- aqueous cleavage of the Si-O bond of SiF3-OSO2OH (a cluster model of SiO2 in sulfuric acid) by OH⁻, 3 additional explicit water molecules, 1 M etchant, associative mechanism: r2SCAN-D4/SMD//B3LYP-D4 (remark: this method missed its lab check) Gibbs energy of activation at 25 °C taken as the largest increase from the reactants or any preceding minimum 18.9 kJ/mol, base-10 logarithm of the per-bond Eyring rate in s⁻¹ at 25 °C and an etchant concentration of 1 mol L⁻¹ 9.5